Computed values

crystal	symmetry	case	method	atomic volume [A^3/atom]
Al23Ti8	#115	spin polarization neglected	r2SCAN	16.1
As6Ca10O26	#1	-	r²SCAN+rVV10	13.3
Ge3Ir5Li3Os3Sn5Ta8	#25	-	r2SCAN	17.4
BC3CrTi2V	#63	-	r2SCAN	9.4
C4GeSi3	#215	-	r²SCAN+rVV10	10.7
S3Se4Ta21	#12	-	r2SCAN	18.1
Mn2Co2Al	I4/mmm	-	r2SCAN	12.3
Al2Br2Se8Ti3	#166	-	r²SCAN+rVV10	28.8
K2MnPt9Si5	#5	-	r2SCAN	18.7
CuF6Li3	#148	-	r²SCAN+U	10.0
AlBaGaSe4	#23	-	HSEsol	28.0
SeTaTe	#8	-	r²SCAN+D4	24.7
Ba2IrNiO6	#156	-	r²SCAN+U	13.5
CoMnV5N7	P3m1	-	r2SCAN	8.5
In3SbSe6	#12	-	r²SCAN+rVV10	26.5
CaIrSn2	#63	-	rev-vdW-DF2	22.2
Be2Te3Zn	#9	-	r²SCANh	24.4
Hg3As4O12I2	C2/m	-	r²SCAN+rVV10	15.8
ScNbSi	Pnma	-	PBEsol	17.8
O8Pb3Zr	#3	-	HSE06	13.2
Se4Sn3Sr	#166	-	r²SCAN+rVV10	28.1
Sr3PtBO2N	P4/nmm	-	r²SCAN+rVV10	16.0
Ga10Rb3Sb7	#109	-	r²SCAN+rVV10	28.0
Al3SbTe3	#8	-	r²SCAN+rVV10	30.7